Compound	Space group	System	Functional	Remark	Result
baddeleyite (O2Zr)	-	zirconium-site palladium, charge +2, spin 1, about C1 symmetry, nucleus: Zr with 7 O at 2.03 to 2.33 Å, 2.33 Å from the atom with the most spin	PBEsol on HSE06 geometries	not checked against measurements; a lower, rearranged state exists	CQ(⁹¹Zr) -47.2 MHz
ordered Hf0.5Zr0.5O2	Pc	hafnium-site tantalum neighboring hafnium-site aluminum, polar orthorhombic phase, Hf and Zr in alternate (001) planes, charge +1, spin 1/2, about C1 symmetry, nucleus: Zr with 7 O at 2.01 to 2.37 Å, 2.37 Å from the atom with the most spin	PBEsol on HSE06 geometries	-	CQ(⁹¹Zr) -44.8 MHz; atomic spin population (Voronoi partitioning) -0.006 electrons